Task: estimate the transition-state theory on HSE06-D3(BJ)//r2SCAN+rVV10 with a ωB97M-V cluster correction result for the reaction O-Nb(OEt)4* + H2O → O-Nb(OH)(OEt)3* + EtOH (co-reactant's ligand exchange; following O-H* + Nb(OEt)5 → O-Nb(OEt)4* + EtOH; the grafted Nb is bonded to one O and one OH of the surface) on (101) surface of α-cristobalite SiO$_{2}$ with 4.9 Q³ silanols per nm² (lateral cell size 1.63 nm²) (remark: r2SCAN+rVV10 missed its lab check on barriers; the products lie above the transition state).
Answer: log10 of the rate of crossing the barrier in s⁻¹ (from the gas at 1 Torr, per free site, 400 °C) 5.0, log10 of the rate constant of crossing the barrier in s⁻¹ (from the adsorbed state, 100 °C) 9.5, log10 of the rate constant of crossing the barrier in s⁻¹ (from the adsorbed state, 200 °C) 10.1, log10 of the rate constant of crossing the barrier in s⁻¹ (from the adsorbed state, 300 °C) 10.5 and log10 of the rate constant of crossing the barrier in s⁻¹ (from the adsorbed state, 400 °C) 10.8